Crystal & Space group & System & Theory & Remark & Mean radial shift ⟨Δr⟩ of the defect's first neighbours (negative if inward) [Å] & Displacement d$_{max}$ of the most displaced host atom [Å] \\
\hline
Nb8As3P5 & Cmm2 & neutral As-on-P antisite (site 2 of 3), 32-atom cell & r²SCAN & - & 0.044 & 0.045 \\
Ga4B3As7 & Cm & neutral Ga vacancy (site 3 of 4), 42-atom cell & r²SCAN & - & -0.256 & 0.316 \\
VFeIrRh & I$\bar{4}$m2 & neutral Ir vacancy defect (Va$_\text{Ir}$), simulation box of 32 atoms & GGA-PBEsol & doubtful & -0.029 & 0.046 \\
Hg2Zn2S3Se & Pm & neutral Zn vacancy (next to 3 S and 1 Se), 32-atom cell & r²SCAN & - & -0.004 & 0.166 \\
La3Cu8Zn & P3m1 & neutral La vacancy (next to 12 Cu and 4 La), 36-atom cell & r²SCAN & - & 0.006 & 0.623 \\
ScMn$_6$GaGe$_5$ & P$\bar{6}$m2 & neutral Ge vacancy defect (v$_\text{Ge}$) (site 1 of 4), simulation box of 39 atoms & r²SCAN & - & -0.013 & 0.093 \\
BaAgZn$_2$ & R3m & neutral Zn vacancy defect (v$_\text{Zn}$) (site 1 of 2), simulation box of 32 atoms & r²SCAN & - & -0.023 & 0.131 \\
defect stannite ZnGa$_2$Se$_4$ & I$\bar{4}$2m & neutral Ga vacancy defect (v$_\text{Ga}$), simulation box of 35 atoms & r²SCAN & - & -0.143 & 0.155 \\